DFT results

When monoclinic MoS6Sr3 in C2/m, monoclinic is calculated with LDA (remark: doubtful: it relaxed to a cell whose proportions differ from the given one's by over 8%), the mean atomic volume is 23.3 A^3/atom.
When SnHfO4 in Cc is calculated with SCAN, the average electron effective mass is 0.91 m_0.
We ran HSE06 on CsKUBr6 in F-43m and found that its maximum local spin moment is 1.947 μ_B.
When GeTe2 in P63mc is calculated with v2-sregTM, the density of states within about 0.2 eV of the Fermi energy is 0.576 states/eV per atom.